1. Ni(CH3N(CH3)CH2CHN(CH3)CH3) adsorbed on Al/Ni-terminated NiAl(110): rev-vdW-DF2 shortest bond from adsorbate Ni to surface Ni 2.28 Å, shortest bond from adsorbate Ni to surface Al 2.41 Å, shortest bond from adsorbate N to surface Al 2.29 Å, Ni-N bond length within the adsorbate 1.98 Å, longest C-N bond length within the adsorbate 1.49 Å, Ni-C bond length within the adsorbate 1.90 Å
2. Ni(CO)$_{4}$/Ni(111) adsorption system: rev-vdW-DF2 (remark: some starts fell apart, so it may be short-lived) shortest bond from adsorbate Ni to surface Ni 2.46 Å, shortest bond from adsorbate C to surface Ni 1.81 Å, longest Ni-C bond length within the adsorbate 2.03 Å, longest C-O bond length within the adsorbate 1.18 Å